DFT results

W self-diffusion along the Σ5 (001) twist grain boundary in bcc W by DFT-r2SCAN (remark: this method missed its lab check) → formation energy of a W vacancy, E_f^vac 1.76 eV, tungsten self-interstitial formation energy 1.92 eV